Simulation summary

WC run on MnFe7 (P2/m), +3% biaxial strain in the (001) plane finished: density of states within about 0.2 eV of the Fermi level = 0.970 states/eV per atom, spin polarisation near the Fermi level = 41.29 %, largest spin moment on one atom = 2.384 μB
mBJ run on Sr2SnS4 (#40), -1.2% (010) biaxial strain finished: electron effective mass = 0.99 electron masses
optB88-vdW run on CsFe2SiAs (#107), ferromagnetically ordered finished: density of states within about 0.4 eV of the Fermi level = 0.805 states/eV per atom, spin polarisation near the Fermi level = -63.67 %, largest spin moment on one atom = 1.324 μB
PBE+D3(BJ) run on ordered AlSe0.5S0.5 (#156), P3m1 chemical order, 0% hetero-pairs finished: energy relative to the P-6m2 order with 33% unlike pairs = -0.143 meV/atom
PBEsol run on Zn2SeTe (P3m1), at 2 GPa finished: lowest optical phonon at the zone centre (negative if imaginary) = 38.49 cm⁻¹
r²SCAN run on Ta (Im-3m), +1.5% biaxial strain in the (110) plane (remark: doubtful) finished: energy relative to the unstrained cell = 6.046 meV/atom
PBEsol run on K3Li3Bi2 (P-6m2) finished: volume = 33 Å³ per atom
Tersoff (force field) run on SiGe (P-3m1) finished: lowest optical phonon at the zone centre (negative if imaginary) = 142.7 cm⁻¹